First-principles data

r2SCAN+rVV10 run on zb-GaN:Ca,Ti with Ca on 12.5% and Ti on 12.5% of cation sites, 0 GPa, Ga₃₆Ca₆Ti₆N₄₈ quasirandom supercell, single configuration (remark: not checked against measurements; sensitive to the k-mesh or electronic state) finished: energy referenced to the wurtzite polymorph = 19.7 meV per formula unit
transition-state theory on HSE06-D3(BJ)//r2SCAN+rVV10 run on Si(100)-2×1:Cl, with a single Cl on every dimer atom, reaction Cl* + MoO2Cl2 → MoO2Cl3* (bound by one of its O in the place of that Cl), 10 Pa gas pressure, 1.18 nm² cell (remark: r2SCAN+rVV10 missed its lab check on sticking probabilities; the product can fall back, so it assumes a further step that takes 1 s; with estimated vibrations) finished: log10 of the net rate per site in s⁻¹ at 150 °C, ignoring competing reactions = -9.9, log10 of the net rate per site in s⁻¹ at 250 °C, ignoring competing reactions = -10.7, log10 of the net rate per site in s⁻¹ at 350 °C, ignoring competing reactions = -11.2, log10 of the net rate per site in s⁻¹ at 450 °C, ignoring competing reactions = -11.6